Calculated properties

Within PBEsol, NbMoPd [P4/nmm] (-1% biaxial strain in the (001) plane) is found to have a density of states within about 0.2 eV of the Fermi level of 0.664 states/eV per atom, an energy relative to the unstrained cell of 3.076 meV/atom and a mean in-plane stress, positive in tension of -3.308 GPa.
ZnCu₂Zr [Fm3̄m, cubic] was studied in mBEEF, where its formation energy equals -0.28 eV per atom.
Within PBEsol, Al₂InN₃ [P3̄m1, trigonal] (pressurized to 12 GPa) is found to have a volume of 9.2 Å³ per atom.
Within HSE06, PbAlBHfSe₆ [R3, rhombohedral] (remark: doubtful: the cell and its end members may not have kept one structure) is found to have an energy of mixing from PbB2HfSe6 and PbAl2HfSe6 in the R-3 structure of 48.65 meV/atom.
MgCN₂ [P6₃/mmc, hexagonal] (pressurized to 1.5 GPa) was studied in PBEsol, where its computed band gap equals 3.50 eV.
Cd₂SrO₃ [Immm, orthorhombic] was studied in PBEsol (remark: without LO-TO splitting), where its highest zone-center phonon equals 556 cm⁻¹.
Within vdW-DF3-opt2, Au3Sn6BiSb2 [C2/m] is found to have a computed band gap of 0.00 eV.
Within HSE06, FeCa₂O₃ [Immm, orthorhombic] (remark: doubtful) is found to have a computed band gap of 1.74 eV.
Within r2SCAN, Al₂Ni₅ [R3̄m, rhombohedral] is found to have a lowest optical phonon at the zone centre (negative if imaginary) of 135.1 cm⁻¹.
Within r2SCAN, LuTi2Ga4 [I4/mmm] (+1.2% uniaxial strain along [001]) is found to have a mean transverse strain of -0.251 %.
Ta₂Si₃C₄Ge [R3m, rhombohedral] (pressurized to 6 GPa) was studied in HSE06, where its volume equals 13.1 Å³ per atom.
Zn₂Hg₂STe₃ [Pm, monoclinic] (pressurized to 4 GPa) was studied in r2SCAN, where its longest distance from S to its first shell of neighbours equals 2.510 Å and its change in volume equals -7.221 %.
Within r2SCAN, MgHgSe₂ [Pmc2₁, orthorhombic] is found to have a volume of 27.9 Å³ per atom.
NaLaSe2 [R-3m] was studied in HSE06, where its computed smallest direct gap equals 3.479 eV.
HfLi₂I₆ [R3̄, rhombohedral] was studied in rVV10, where its lowest optical phonon at the zone centre (negative if imaginary) equals 50.85 cm⁻¹.
Ga₂La₄N [I4/mmm, tetragonal] was studied in HSE06, where its volume equals 28.2 Å³ per atom.
Zn₂Cd₃Te₅ [I4̄m2, tetragonal] was studied in HSE06, where its lattice constant a equals 4.508 Å, its lattice constant c equals 32.18 Å, its density equals 5.615 g/cm³ and its mean distance to the nearest neighbour equals 2.743 Å.
Within r2SCAN, Ni₂Rh₃CoAl₂ [Fmmm, orthorhombic] is found to have a magnetic moment of 0.49 μB per atom.
Within PBEsol, TiLu₂MgO₆ [R3̄, rhombohedral] is found to have a computed smallest direct gap of 3.430 eV.
Within r2SCAN, TaCu2In [Fm-3m] is found to have a density of states within about 0.2 eV of the Fermi level of 0.435 states/eV per atom and a mean Fermi velocity of 4.064 10⁵ m/s.
Experiment gives unstrained Zn2SiO4 (willemite, R-3) a band gap of 5.4 eV. Within HSE06, Zn₂SiO₄ [I4̄2m, tetragonal] (uniaxial [001] strain of +0.5%) is found to have a computed band gap of 4.59 eV.
Measurements on ZnSe (F-43m) find a band gap of 2.58 eV (298 K). Within r2SCAN, zinc-blende ZnSe [F-43m] is found to have a computed band gap of 1.87 eV.
Within LDA, GaAsTe₂ [R3̄m, rhombohedral] is found to have a computed band gap of 0.00 eV.
Sn₄Se₂STe [Cmmm, orthorhombic] was studied in HSE06, where its computed band gap equals 0.00 eV.
KC [Immm, orthorhombic] was studied in HSE06, where its computed smallest direct gap equals 4.553 eV.
In4GaP2As3 [R3m] was studied in r2SCAN, where its hole mass (harmonic mean over directions) equals 0.079 m_e.
Within r2SCAN+SOC, Zn₂Ti [P3̄m1, trigonal] is found to have a density of states within about 0.2 eV of the Fermi level of 0.558 states/eV per atom.
PbHgZn2S4 [R3m] was studied in MACE-MPA-0 (machine-learned potential), where its volume equals 25.1 Å³ per atom.
gamma-InSe (strained +4.5% in shear between [11̄00] and [0001]) was studied in HSE06+D3, where its mean distance to the nearest neighbour equals 2.637 Å, its shortest distance from In to its first shell of neighbours equals 2.636 Å and its longest distance from In to its first shell of neighbours equals 2.787 Å.
Sn₂HfTe₆ [P3̄m1, trigonal] (under biaxial strain of -1% in the (0001) plane) was studied in rVV10, where its volume equals 32.5 Å³ per atom.
Al₂In₄AsSb₅ [P3m1, trigonal] (under biaxial strain of +2% in the (0001) plane) was studied in PET-OMat-S (machine-learned potential), where its lowest optical phonon at the zone centre (negative if imaginary) equals 23.91 cm⁻¹.
Within DD-RSH-CAM, CaBa₂H₆ [Fm3̄m, cubic] is found to have a computed band gap of 4.02 eV.